Calculated properties

Task: estimate the r2SCAN+rVV10//rev-vdW-DF2 result for atomic H adsorbed on Al/Ni-terminated NiAl(110) precovered with 3.0 (EtCp) per nm² (1.64 nm² cell) (remark: the same calculation in rev-vdW-DF2 missed its lab check on clean surfaces).
Answer: formation energy (against H2(g)) -0.47 eV

Q: What does HISS give for Al_Si near the Si3N4/Al0.25Ga0.75N polar-face interfaces (2.6 Å into the amorphous Si3N4 from interface 1, the metal face, (0001), of Al0.25Ga0.75N against Si3N4, at a site bonded to 4 N, Fermi level at the VBM of Al0.25Ga0.75N, against fcc Al and Si) (remark: one site in one model; the defect moves or rebonds away from this site; a hybrid's energy for a metal is a doubtful reference; not checked against measurements)?
A: The formation energy (charge 0) is 1.77 eV and the formation energy (charge -1) is 3.07 eV.

Q: What does rev-vdW-DF2 give for cyclo[CCH2CH2CHCCHCH2CH](ads) on Pt(111) (remark: this method missed its lab check)?
A: The formation energy (against CH4(g) and H2(g)) is 6.80 eV.

Task: estimate the rev-vdW-DF2 result for CH3O adsorbed on Rh(211) precovered with 1.7 (Cp) per nm² (1.78 nm² cell) (remark: this method missed its lab check on clean surfaces; the search may have missed a lower arrangement of the layer).
Answer: formation energy (against CH4(g), H2O(g) and H2(g)) 0.45 eV

Q: What does HSE06 give for Ga vacancy near the pseudomorphic Al0.25Ga0.75N/GaN(0001) interface (4.2 Å into the Al0.25Ga0.75N from interface 1, the Ga face, (0001), of GaN against Al0.25Ga0.75N, at a site bonded to 4 N, Fermi level at the VBM of GaN, against α-Ga) (remark: one site in one model; a broken-symmetry spin state; a hybrid's energy for a metal is a doubtful reference; not checked against measurements)?
A: The formation energy (charge +1) is 7.15 eV.

Task: estimate the optB88-vdW//rev-vdW-DF2 result for atomic N adsorbed on Ru(10-15) precovered with 8.9 NH per nm² (1.35 nm² cell) (remark: the same calculation in rev-vdW-DF2 missed its lab check on clean surfaces; the layer rearranges into a higher form than its reference, and a lower one may exist).
Answer: formation energy (against NH3(g) and H2(g)) 0.78 eV and change in adsorption energy from the clean surface (positive if weaker) 1.10 eV

Q: What does RPBE//rev-vdW-DF2 give for nitrogen adatom on Si-terminated NbSi2(10-12) bearing 2.0 preadsorbed nitrogen atoms per square nanometre (1.53 nm² cell) (remark: the same calculation in rev-vdW-DF2 missed its lab check on clean surfaces; the surface itself rearranges; the search may have missed a lower arrangement of the layer)?
A: The formation energy (against NH3(g) and H2(g)) is 0.09 eV and the change in adsorption energy from the clean surface (positive if weaker) is 0.03 eV.

Task: estimate the r2SCAN+rVV10//rev-vdW-DF2 result for O adatom on the Mo(321) surface with an initial CH2CHCH2 areal density of 2.7 nm⁻² (1.11 nm² cell) (remark: the same calculation in rev-vdW-DF2 missed its lab check on clean surfaces).
Answer: formation energy (against H2O(g) and H2(g)) -1.82 eV and change in adsorption energy from the clean surface (positive if weaker) 0.13 eV

Task: estimate the r2SCAN result for Ga_Si near the Si3N4/GaN polar-face interfaces (5.6 Å into the amorphous Si3N4 from interface 1, the Ga face, (0001), of GaN against Si3N4, at a site bonded to 4 N, Fermi level at the VBM of GaN, against α-Ga and Si) (remark: one site in one model; includes a wider rearrangement of the stack; its depth differs with its charge; not checked against measurements).
Answer: formation energy (charge +1) 0.97 eV

Task: estimate the HISS result for Ga on As's site near the interface of Al2O3 on cation-terminated In0.5Ga0.5As(001) (2.6 Å into the In0.5Ga0.5As from interface 1, the upper cation-terminated (001) face of In0.5Ga0.5As against Al2O3, at a site bonded to 2 Ga + 2 In, Fermi level at the VBM of In0.5Ga0.5As, against α-Ga and grey As) (remark: one site in one model; a hybrid's energy for a metal is a doubtful reference; not checked against measurements).
Answer: formation energy (charge -2) 3.77 eV

Task: estimate the HSE06 result for an O vacancy near the interface of SiO2 on the polar faces of 4H-SiC (model 3) (3.8 Å into the amorphous SiO2 from interface 1, the Si face, (0001), of 4H-SiC against SiO2, at a site bonded to 2 Si, Fermi level at the VBM of 4H-SiC, against O2 molecules) (remark: one site in one model; includes a wider rearrangement of the stack; its rebonding leaves an atom further out short of a bond; not converged with the cell's size; not checked against measurements).
Answer: formation energy (charge +2) 3.22 eV

Q: What does rev-vdW-DF2 give for atomic O adsorbed on Ir(111) precovered with 2.5 Me-amd per nm² (1.61 nm² cell, Me-amd: N,N'-dimethylacetamidinate) (remark: this method missed its lab check on clean surfaces)?
A: The formation energy (against H2O(g) and H2(g)) is 0.40 eV.

Task: estimate the HSE06 result for molecular O2 at an interstitial site in a-In-Zn-O (In:Zn atomic ratio 1:1) (mean over sites beside voids, Fermi level at the conduction band minimum, against O2 gas) (remark: a learned potential made the glass; not checked against measurements, and a related check on crystals missed; without dispersion).
Answer: formation energy (charge 0) 1.47 eV

Task: estimate the HSE06 result for nitrogen incorporated in place of oxygen in an amorphous In-Ga-O network (In-to-Ga ratio of 1 to 5) (at an O site originally bonded to Ga at 1.84 Å, Ga at 1.85 Å, Ga at 2.14 Å, Fermi level at the conduction band minimum, against ½N2 and ½O2) (remark: a learned potential made the glass; not checked against measurements, and a related check on crystals missed; one site in one model).
Answer: formation energy (charge +1) 5.42 eV and formation energy (charge -1) 3.72 eV

Task: estimate the HSE06 result for the Cl_O defect in amorphous InGaZnO4 (at an O site originally bonded to Zn at 1.91 Å, In at 2.16 Å, In at 2.16 Å, In at 2.29 Å, Fermi level at the conduction band minimum, against ½Cl2 and ½O2) (remark: a learned potential made the glass; not checked against measurements; one site in one model).
Answer: formation energy (charge +1) 2.43 eV

Task: estimate the HISS result for tungsten on the hafnium site near the a-HfO2/1L-WSe2 interface (1.8 Å into the amorphous HfO2 from interface 1, at a site bonded to 5 O, Fermi level at the VBM of monolayer WSe2, against bcc W and hcp Hf) (remark: one site in one model; a hybrid's energy for a metal is a doubtful reference; not checked against measurements).
Answer: formation energy (charge 0) 5.80 eV

Q: What does RPBE//rev-vdW-DF2 give for atomic H adsorbed on Ru/Si-terminated CsCl-type RuSi(110) precovered with 12.3 Si per nm² (0.97 nm² cell) (remark: the same calculation in rev-vdW-DF2 missed its lab check on clean surfaces)?
A: The formation energy (against H2(g)) is -0.17 eV and the change in adsorption energy from the clean surface (positive if weaker) is -0.08 eV.

Task: estimate the HISS result for an N vacancy near the interface of Al2SiO5 on GaN(0001) (6.1 Å into the GaN from interface 2, the N face, (000-1), of GaN against Al2SiO5, at a site bonded to 4 Ga, Fermi level at the VBM of GaN, against N2 molecules) (remark: one site in one model; not converged with the cell's size; an unsure charge correction; not checked against measurements).
Answer: formation energy (charge +3) -2.04 eV

Task: estimate the rev-vdW-DF2 result for SiCl adsorbed on the Si-terminated Mo3Si(110) surface pre-covered by 4.4 Cl nm⁻² (1.35 nm² cell) (remark: this method missed its lab check on clean surfaces).
Answer: formation energy (against SiH4(g), HCl(g) and H2(g)) -1.69 eV and change in adsorption energy from the clean surface (positive if weaker) -0.18 eV

Task: estimate the rev-vdW-DF2 result for Ni(cyclo[CCHCHCHCH])(CH2CHCH2) adsorbed on Ni/Si-terminated NiSi(010) (axes b < a < c) (remark: this method missed its lab check; an adsorbate's ring lies on the surface, and has nearly left its metal).
Answer: formation energy (against Ni(s), CH4(g) and H2(g)) 6.94 eV

Task: estimate the r2SCAN result for Zn_Al defect near the interface between amorphous Al2O3 and the amorphous In3GaZn2O8 beneath it (1.3 Å into the amorphous Al2O3 from interface 1, at a site bonded to 4 O, Fermi level at the VBM of amorphous In3GaZn2O8, against hcp Zn and fcc Al) (remark: one site in one model; not checked against measurements).
Answer: formation energy (charge 0) 5.64 eV and formation energy (charge -1) 5.95 eV

Task: estimate the r2SCAN+rVV10//rev-vdW-DF2 result for adsorbed SiH3 on the Ni-terminated δ-phase Ni2Si(100) slab (lattice parameters b < a < c) with a preadsorbed PF3 coverage of 2.9 nm⁻² (1.05 nm² cell) (remark: the same calculation in rev-vdW-DF2 missed its lab check on clean surfaces; the layer rearranges into a higher form than its reference, and a lower one may exist).
Answer: formation energy (against SiH4(g) and H2(g)) -1.84 eV and change in adsorption energy from the clean surface (positive if weaker) 0.35 eV

Task: estimate the HISS result for an interstitial O2 molecule in amorphous In-Ga-Zn oxide (In:Ga:Zn = 3:1:1) (at a site beside a void where it rests at charge 0 as a triplet O2 molecule, with O bonded to no metal, and O bonded to no metal, Fermi level at the conduction band minimum, against O2 gas) (remark: a learned potential made the glass; not checked against measurements, and a related check on crystals missed; without dispersion; one site in one model; includes a lasting rearrangement of the glass).
Answer: formation energy (charge -2) -0.82 eV

Q: What does r2SCAN give for interstitial H close to the interface of Al2O3 on the In-terminated (001) surface of InP (6.1 Å into the InP from interface 2, the lower cation-terminated (001) face of InP against Al2O3, bonded to 1 P at charge +1, bonded to 1 In at charge -1, Fermi level at the VBM of InP, against H2 molecules) (remark: one site in one model; its depth differs with its charge; not checked against measurements)?
A: The formation energy (charge -1) is 2.37 eV.